We ran r2SCAN+rVV10 on Ca6 Li12 Pb1 S24 Si5 [P222] and found that its bulk modulus B0 is 49 GPa.
We ran DFT (r2SCAN) on Ba1 Cu1 Ge1 [Pnma] and found that its bulk modulus B0 is 37 GPa.
When In2 Na1 Pd1 [Fm-3m] is calculated with DFT (r2SCAN), the bulk modulus B0 is 65 GPa.
We ran r2SCAN+rVV10 on P3 Sb1 Sn2 Zn2 [C2] and found that its bulk modulus B0 is 68 GPa.